Calculated properties

formula & space group & system & method & remark & result \\
\hline
rubidium molybdate & P-1, triclinic & vanadium on the Mo site, 1 in 4 & PBEsol & - & net spin moment of the cell 1 μB; largest spin moment on one atom 0.278 μB \\
wurtzite magnesia & - & neutral F in an interstitial position, 36-atom cell & PBEsol & - & net spin moment of the cell 0.929 μB; largest spin moment on one atom 0.085 μB \\
ferroelectric LiTaO3 & R3c & neutral Ta vacancy, 40-atom cell & revPBE & - & net spin moment of the cell 5 μB; largest spin moment on one atom 1.005 μB \\
Ge3Si3N8 & P-6 & C substituting for N (next to 3 Si), 6.25% C & r2SCAN & - & net spin moment of the cell 1 μB; largest spin moment on one atom 0.394 μB \\
KAgGeF6 & F-43m & Sb substituting for Ge, 1 in 4 & PBE+D3(BJ) & - & net spin moment of the cell 1 μB; largest spin moment on one atom 0.423 μB \\
ZrHfGe2O8 & P422, tetragonal & neutral missing Ge atom, 24-atom cell & PBEsol & - & net spin moment of the cell 4 μB; largest spin moment on one atom 0.556 μB \\
WCrSe4 & P-6m2 & Br substituting for Se (next to 3 W), 1 in 16 & PBEsol & doubtful: the moment doesn't fit the electron count, so bands are partly filled on this k-mesh & net spin moment of the cell 0.621 μB; largest spin moment on one atom 0.163 μB \\
GeSi2N4 & Cc, monoclinic & neutral missing N atom (site 3 of 4), 28-atom cell & PBEsol & - & net spin moment of the cell 1 μB; largest spin moment on one atom 0.196 μB \\
AlInN2 & P3m1, trigonal & neutral missing Al atom, 36-atom cell & WC & doubtful: the moment doesn't fit the electron count, so bands are partly filled on this k-mesh & net spin moment of the cell 2.845 μB; largest spin moment on one atom 0.232 μB \\
InCuGa2O4 & P-6m2 & Cd substituting for Ga, 1 in 8 & PBEsol & doubtful & net spin moment of the cell 0.249 μB; largest spin moment on one atom 0.073 μB \\
SnMg2GeN4 & Pc, monoclinic & C on the N site (site 4 of 4), 12.5% C & r2SCAN & - & net spin moment of the cell 1 μB; largest spin moment on one atom 0.375 μB \\
AlB5N6 & Cm, monoclinic & C on the N site (site 2 of 6), 1 in 18 & rVV10 & doubtful & net spin moment of the cell 0.333 μB; largest spin moment on one atom 0.086 μB \\
InGaN2 & Cm & neutral Ga vacancy (site 1 of 3), 36-atom cell & PBEsol & - & net spin moment of the cell 2.925 μB; largest spin moment on one atom 0.431 μB \\
alpha-calcium fluoride & - & S on the F site, 1 in 16 & PBEsol & - & net spin moment of the cell 1 μB; largest spin moment on one atom 0.557 μB \\
ZrHfPb2O6 & R3m, rhombohedral & neutral missing Pb atom (site 1 of 2), 30-atom cell & PBEsol & doubtful: the moment doesn't fit the electron count, so bands are partly filled on this k-mesh & net spin moment of the cell 1.727 μB; largest spin moment on one atom 0.231 μB \\
ScInN2 & P4/mmm & C substituting for N (next to 2 In and 4 Sc), 1 in 16 & LDA & doubtful & net spin moment of the cell 0.000 μB; largest spin moment on one atom 0.000 μB \\
cubic STO & - & La on the Sr site, 25% La & PBEsol & doubtful & net spin moment of the cell 0.258 μB; largest spin moment on one atom 0.050 μB \\
Be2Li2GeS & P4mm, tetragonal & neutral missing Ge atom, 24-atom cell & HSE06 & doubtful & net spin moment of the cell 0.250 μB; largest spin moment on one atom 0.022 μB \\
MgCdZn2O4 & Amm2 & Ag substituting for Cd, 12.5% Ag & PBE & - & net spin moment of the cell 1 μB; largest spin moment on one atom 0.281 μB \\
alpha-VSO5 & - & neutral missing O atom (1-fold site), 28-atom cell & PBEsol & - & net spin moment of the cell 6 μB \\
stishovite (silicon dioxide) & P4_2/mnm, tetragonal & P on the O site, under -3.6% of biaxial strain in the (001) plane, 1 in 16 & LDA & - & net spin moment of the cell 1 μB; largest spin moment on one atom 0.322 μB \\
Sc2O3 & R-3c & As substituting for O, 1 in 24 & RPBE & - & net spin moment of the cell 1 μB; largest spin moment on one atom 0.333 μB \\
Sr2ZrTiO6 & I4/m & N substituting for O (6-fold site), 4.17% N & mBJ & - & net spin moment of the cell 1 μB; largest spin moment on one atom 0.673 μB \\
sinoite (disilicon dinitride oxide) & - & Sb on the Si site, 1 in 12 & PBEsol & - & net spin moment of the cell 1 μB; largest spin moment on one atom 0.213 μB \\